Calculated properties

SrPoF4 (space group I4/mcm) was studied in r2SCAN, where its magnetic moment equals 0.00 μB per atom. RbB2F7 (space group P2/c) was studied in r²SCAN+rVV10, where its magnetic moment equals 0.00 μB per atom. Within r²SCAN+rVV10, NaSbP2Se6 (space group P2_1/c) is found to have a magnetic moment of 0.00 μB per atom. Within r2SCAN, LiYSn (space group P63mc) is found to have a magnetic moment of 0.00 μB per atom. Within r2SCAN, LiBa2CuAs2 (space group Pmma) is found to have a magnetic moment of 0.00 μB per atom. MgB2C2 (space group Pnnm) was studied in r2SCAN, where its magnetic moment equals 0.00 μB per atom. BaCd2Pb2 (space group I4/mmm) was studied in r2SCAN, where its magnetic moment equals 0.00 μB per atom. Rb2PbF4 (space group Pnma) was studied in r2SCAN, where its magnetic moment equals 0.00 μB per atom. Within r²SCAN+rVV10, KGe2SiP3 (space group Pmc21) is found to have a magnetic moment of 0.00 μB per atom. PaNSe (space group P4/nmm) was studied in r²SCAN+rVV10, where its magnetic moment equals 0.00 μB per atom. Within r2SCAN, TiNbCN (space group P4/mmm) is found to have a magnetic moment of 0.00 μB per atom. Within r²SCAN+rVV10, P2SeS2 (space group C2) is found to have a magnetic moment of 0.00 μB per atom. Cs2UO2Br4 (space group C2/m) was studied in r2SCAN, where its magnetic moment equals 0.00 μB per atom. Within r²SCAN+rVV10, NaGaOSe (space group P6_3/m) is found to have a magnetic moment of 0.00 μB per atom. Na2SrZnSb2 (space group Pmc21) was studied in r²SCAN+rVV10, where its magnetic moment equals 0.00 μB per atom. Ruddlesden–Popper Sr3Zr2O7 (space group Cmc2_1) was studied in r²SCAN+rVV10, where its magnetic moment equals 0.00 μB per atom. Within r²SCAN+rVV10, NbReO6 (space group R3) is found to have a magnetic moment of 0.00 μB per atom. InSbSe2 (space group R3m) was studied in r2SCAN, where its magnetic moment equals 0.00 μB per atom. Na7CdPb (space group F222) was studied in r2SCAN, where its magnetic moment equals 0.00 μB per atom. Within r2SCAN, NbBeB (space group I4_1md) is found to have a magnetic moment of 0.00 μB per atom. PdPt3S4 (space group Pmmm) was studied in r2SCAN, where its magnetic moment equals 0.00 μB per atom. Within r²SCAN+rVV10, Tl2GeAs2 (space group Ibam) is found to have a magnetic moment of 0.00 μB per atom. Within r2SCAN, MgNi2Be (space group P4/mmm) is found to have a magnetic moment of 0.00 μB per atom. Within r2SCAN, Y(CO3)(OH) (space group Fdd2) is found to have a magnetic moment of 0.00 μB per atom. TiMoB2 (space group Amm2) was studied in PBE, where its magnetic moment equals 0.00 μB per atom. Within r2SCAN, Li2AgSi2 (space group I4_1/amd) is found to have a magnetic moment of 0.00 μB per atom. Within r²SCAN+rVV10, SrAlSi (space group P-6m2) is found to have a magnetic moment of 0.00 μB per atom. YNi4P2 (space group P4_2/mnm) was studied in r2SCAN, where its magnetic moment equals 0.00 μB per atom. PbTmBiS4 (space group Pnma) was studied in r²SCAN+rVV10 (remark: 4f moments left out), where its magnetic moment equals 0.00 μB per atom. Within r2SCAN, BaInSn3 (space group I4mm) is found to have a magnetic moment of 0.00 μB per atom. Within r2SCAN, potassium scandium tungstate (space group P-3m1) is found to have a magnetic moment of 0.00 μB per atom. Within r²SCAN+rVV10, CaTiN2 (space group P6_3/mmc) is found to have a magnetic moment of 0.00 μB per atom.